First-principles data

Q: What does HSE06 give for BaBiSbO6 [P312]?
A: The calculated minimum direct band gap is 3.38 eV and the calculated band gap including spin-orbit coupling is 3.36 eV.

Q: What does HSE06 give for tin sesquioxide [R-3]?
A: The calculated minimum direct band gap is 3.50 eV and the calculated band gap including spin-orbit coupling is 3.20 eV.

Task: estimate the r2SCANh result for PtIn14Ge6S28 [P-1].
Answer: calculated minimum direct band gap 1.90 eV, volumetric mass density 4.59 g/cm³ and energy above the convex hull of competing phases 122 meV/atom

Q: What does HSE06 give for Li2MgC3 [P-4n2]?
A: The calculated minimum direct band gap is 2.98 eV.

Task: estimate the HSE06 result for H2BPO5 [P1].
Answer: calculated minimum direct band gap 8.75 eV

Q: What does HSE06 give for Be8Se9 [Cm]?
A: The calculated minimum direct band gap is 0.82 eV.

Task: estimate the HSE06 result for ZrSiO4 [I41/amd].
Answer: calculated minimum direct band gap 6.77 eV, volumetric mass density 4.66 g/cm³ and energy above the convex hull of competing phases -20 meV/atom
In the lab, it shows a density of 4.6 g/cm³ (zircon, 298 K).

Q: What does HSE06 give for Ca3CdO4 [C2/m]?
A: The calculated minimum direct band gap is 4.53 eV, the calculated band gap including spin-orbit coupling is 4.27 eV, the volumetric mass density is 4.54 g/cm³ and the energy above the convex hull of competing phases is 1 meV/atom.

Q: What does HSE06 give for KSr2NF2 [P-3m1]?
A: The calculated minimum direct band gap is 2.49 eV and the calculated band gap including spin-orbit coupling is 2.35 eV.

Task: estimate the HSE06+D3 result for Ba4LaAsS4 [I4/m].
Answer: calculated minimum direct band gap 1.41 eV, calculated band gap including spin-orbit coupling 1.39 eV, volumetric mass density 4.82 g/cm³ and energy above the convex hull of competing phases 62 meV/atom

Task: estimate the HSE06 result for Rb3LaIrO6 [C2].
Answer: calculated minimum direct band gap 2.27 eV

Task: estimate the r2SCAN+rVV10 result for Cs2HfO3 [Pnma].
Answer: calculated minimum direct band gap 3.10 eV

Task: estimate the r2SCAN+rVV10 result for indium(III) selenide [C2].
Answer: calculated minimum direct band gap 1.30 eV
When In2Se3 (phase not stated) is measured, the smallest direct gap is 1.42 eV (direct).

Task: estimate the HSE06 result for aeschynite-type YCrWO6.
Answer: calculated minimum direct band gap 3.70 eV

Task: estimate the HSE06 result for In2SbSe2 [C2/m].
Answer: calculated minimum direct band gap 1.36 eV and calculated band gap including spin-orbit coupling 1.02 eV

Task: estimate the HSE06 result for LuIn3O6 [Ia-3].
Answer: calculated minimum direct band gap 3.25 eV, calculated band gap including spin-orbit coupling 3.19 eV, volumetric mass density 7.66 g/cm³ and energy above the convex hull of competing phases 31 meV/atom